DFT results

According to hybrid DFT (HSE06), a germanium-for-gallium substitution (site 2 of 2) in AlGa₃P₄ in I-42m, tetragonal (substitution level 1/15) has a calculated largest eigenvalue gap in the neighborhood of the Fermi level of 2.146 eV and a calculated electronic gap between occupied and empty levels of 0.000 eV.
According to DFT (r2SCAN), TiNbC in R-3m has an average DOS within approximately ±0.4 eV of the Fermi level of 0.628 states/eV per atom.
According to OFR2, an Ir₅Rh₄(001) slab in I4/mmm, tetragonal (5.7 Å thick film) has a work function φ of 5.1 eV.
At the DFT (PBEsol) level, an Ir₂Rh(0001) slab in P-3m1, trigonal (6.6 Å thick film) shows an average DOS within approximately ±0.2 eV of the Fermi level of 1.454 states/eV per atom.